| Compound | Symmetry | System | Functional | Remark | Result |
|---|---|---|---|---|---|
| indium arsenide (InAs) | - | neutral indium monovacancy (V_In), simulation box of 32 atoms | r2SCAN | doubtful: the moment doesn't fit the electron count, so bands are partly filled on this k-mesh | theoretical energy of the lowest unoccupied state relative to the highest occupied state 0.000 eV |
| hexagonal copper indium sulfide (CuInS2) | P63/mmc, no. 194 | indium-site germanium (Ge_In), 1/8 substitution | PBE | - | theoretical energy of the lowest unoccupied state relative to the highest occupied state 0.000 eV |
| SrB4S7 | Pmn21 | As substituting for S (site 4 of 4), 3.57% As | HSE06@PBE | - | theoretical energy of the lowest unoccupied state relative to the highest occupied state 1.470 eV; total spin moment ms of the cell 1 μB; max. atomic spin moment ms 0.282 μB |
| trigonal Al2NP | P3m1, no. 156 | nitrogen-site carbon (C_N) (site 1 of 3), 1/9 substitution | LDA | - | theoretical energy of the lowest unoccupied state relative to the highest occupied state 0.000 eV |
| bütschliite K2CaC2O6 | - | potassium-site strontium (Sr_K), x_Sr = 25% | mBJ | - | theoretical energy of the lowest unoccupied state relative to the highest occupied state 2.848 eV |
| BaB6 | Pm-3m | Cs substituting for Ba, 1 in 4 | HSE06 | - | theoretical energy of the lowest unoccupied state relative to the highest occupied state 0.000 eV |
| loellingite FeAs2 | - | arsenic-site germanium (Ge_As), 1/16 substitution | PBEsol | - | theoretical energy of the lowest unoccupied state relative to the highest occupied state 0.000 eV |
| trigonal ordered Ge0.875Si0.125 | P3m1, no. 156 | neutral germanium monovacancy (V_Ge) (site 2 of 7), simulation box of 32 atoms | mBJ | - | theoretical energy of the lowest unoccupied state relative to the highest occupied state 0.000 eV |